InGa2PAs2 (space group Cm) | HSE06 hybrid DFT (remark: doubtful: it includes the strain energy of another functional's geometry) | E_f: -0.4 eV per atom
Na5H3F2 (space group C2/m) | PET-MAD-S 1.6 (machine-learned potential) | bulk modulus B0: 30 GPa
MgZn5 (space group P-6m2), on the lattice of MgAl5 | r2SCAN+rVV10 | density of states N(E) averaged over approximately EF ± 0.2 eV: 0.280 states/eV per atom
Cd2Hg3SSe4 (space group R3m) | Stillinger-Weber (force field) | softest optical mode frequency at q = 0 (negative if unstable): 30.85 cm⁻¹